Calculated properties

We ran DFT (r2SCAN) on F-43m GaAs with [Y_Ga] = 1.4×10²¹ cm⁻³ (6.25% of Ga sites) (neutral dopants on a regular lattice, r2SCAN cell of the dopant-free crystal, SOC off) (remark: not checked against measurements) and found that its shift of the valence band edge on doping (aligned at the host's cores) is -0.116 eV, its spectral weight kept by the valence band edge is 95 %, its share of the valence band edge on Y is 6.8 %, its shift of the conduction band edge on doping (aligned at the host's cores) is 0.107 eV, its spectral weight kept by the conduction band edge is 85 % and its share of the conduction band edge on Y is 0.4 %.